{"compound": "HfMoTa2O8", "space_group": "P2/m", "system": "2 + 2 superlattice", "method": "r²SCAN+D3(BJ)", "ΔEf [eV/atom]": -2.70}